Calculated properties

| Compound | Case | Functional | Remark | Result |
|---|---|---|---|---|
| the reaction CH3CH2CH2CH3* → CH3CH2CH2CH2* + H* on Ru(0001) | - | rev-vdW-DF2 | - | carbon-hydrogen distance in the activated complex (bond being broken) 1.59 Å; magnitude of the TS imaginary frequency with the slab atoms held fixed 946 cm^-1; net Bader charge of the adsorbate at the transition state -0.13 e; ΔZPE‡ (forward) -0.16 eV |
| neutral Br atom interacting with a second neutral Br atom in vacuum | lowest state found, E(AB) − E(A) − E(B) | scalar-relativistic Hartree-Fock | not checked against measurements | two-body interaction energy at 0.7 Å separation 619.1 eV; two-body interaction energy at 0.8 Å separation 372.8 eV; two-body interaction energy at 0.9 Å separation 238.3 eV; two-body interaction energy at 1 Å separation 157.7 eV; two-body interaction energy at 1.1 Å separation 105.5 eV; two-body interaction energy at 1.2 Å separation 70.30 eV |